Calculated properties

When ZnPdF$_{4}$ (space group I4$_{1}$md, no. 109) is calculated with r2SCAN, the maximum local magnetic moment is 1.38 Bohr magnetons, the saturation magnetization is 0.00 T and the energetic preference for ferromagnetism over the lowest-lying alternative ordering is -29 meV per magnetic atom.
We ran r2SCAN+U on GdCrTeO$_{6}$ (space group P-31c, no. 163) and found that its maximum local magnetic moment is 6.88 Bohr magnetons, its saturation magnetization is 0.00 T and its energetic preference for ferromagnetism over the lowest-lying alternative ordering is -3 meV per magnetic atom.
When Fe2V2O7 (space group P-1) is calculated with r2SCAN, the maximum local magnetic moment is 3.68 Bohr magnetons, the saturation magnetization is 0.83 T, the unsigned degree of spin polarisation at E$_{F}$ is 100 % and the energetic preference for ferromagnetism over the lowest-lying alternative ordering is -25 meV per magnetic atom.
We ran r2SCAN on cubic GdHgIn₆ (space group Fm3̄m) and found that its maximum local magnetic moment is 7.22 Bohr magnetons, its saturation magnetization is 0.00 T, its unsigned degree of spin polarisation at E$_{F}$ is 0.0 % and its energetic preference for ferromagnetism over the lowest-lying alternative ordering is -13 meV per magnetic atom.
When Ba$_{3}$CaMn$_{3}$O$_{9}$ (space group P-6m2, no. 187) is calculated with PBE+U, the maximum local magnetic moment is 4.15 Bohr magnetons, the saturation magnetization is 0.00 T and the energetic preference for ferromagnetism over the lowest-lying alternative ordering is -61 meV per magnetic atom.
We ran r2SCAN on Tl$_{3}$Fe$_{4}$F$_{13}$ (space group I4/mmm, no. 139) and found that its maximum local magnetic moment is 3.66 Bohr magnetons, its unsigned degree of spin polarisation at E$_{F}$ is 0.0 % and its energetic preference for ferromagnetism over the lowest-lying alternative ordering is -12.9 meV per magnetic atom.
When Ag$_{3}$V$_{3}$O$_{8}$ (space group P-3, no. 147) is calculated with PBE, the maximum local magnetic moment is 1.09 Bohr magnetons, the saturation magnetization is 0.10 T, the unsigned degree of spin polarisation at E$_{F}$ is 83 % and the energetic preference for ferromagnetism over the lowest-lying alternative ordering is 5 meV per magnetic atom.
When Cs$_{3}$V$_{2}$Br$_{9}$ (space group P6$_{3}$/mmc, no. 194) is calculated with r2SCAN+U (remark: the magnetic order is undecided), the maximum local magnetic moment is 1.82 Bohr magnetons, the saturation magnetization is 0.10 T and the energetic preference for ferromagnetism over the lowest-lying alternative ordering is 0.0 meV per magnetic atom.